Simulation summary

Within PBEsol+DMFT, AgFeO₄ (space group I-4) (+0.8% biaxial strain in the (100) plane) is found to have a maximum long-time d-shell magnetic moment in the paramagnetic phase of 0.854 μ_B and a largest instantaneous d-electron local moment of 1.881 μ_B.
Co2Ni9As (space group P4/mmm) (-2.4% biaxial strain in the (001) plane) was studied in PBEsol+DMFT, where its maximum long-time d-shell magnetic moment in the paramagnetic phase equals 1.322 μ_B, its largest instantaneous d-electron local moment equals 1.761 μ_B and its mass enhancement factor equals 2.628.
HfFeF₆ (space group R-3) was studied in PBEsol+DMFT, where its maximum long-time d-shell magnetic moment in the paramagnetic phase equals 3.915 μ_B and its largest instantaneous d-electron local moment equals 3.926 μ_B.
Co2Rh2NiAg (space group Amm2) was studied in PBEsol+DMFT, where its maximum long-time d-shell magnetic moment in the paramagnetic phase equals 1.389 μ_B, its largest instantaneous d-electron local moment equals 1.820 μ_B and its mass enhancement factor equals 2.744.
Ni₂PtCo₃ (space group P3m1) was studied in PBEsol+DMFT, where its maximum long-time d-shell magnetic moment in the paramagnetic phase equals 1.199 μ_B, its largest instantaneous d-electron local moment equals 1.746 μ_B and its mass enhancement factor equals 2.618.
Fe₃MnSi₄ (space group R3) (-0.8% biaxial strain in the (0001) plane) was studied in PBEsol+DMFT, where its maximum long-time d-shell magnetic moment in the paramagnetic phase equals 0.554 μ_B, its largest instantaneous d-electron local moment equals 1.882 μ_B and its mass enhancement factor equals 1.489.
Within PBEsol+DMFT, Tl₂VF₄ (space group I4/mmm) (-1% biaxial strain in the (110) plane) is found to have a maximum long-time d-shell magnetic moment in the paramagnetic phase of 2.957 μ_B and a largest instantaneous d-electron local moment of 2.998 μ_B.
Co7Pt (space group Fm-3m) (+3% biaxial strain in the (001) plane) was studied in PBEsol+DMFT, where its maximum long-time d-shell magnetic moment in the paramagnetic phase equals 1.120 μ_B, its largest instantaneous d-electron local moment equals 1.734 μ_B and its mass enhancement factor equals 2.681.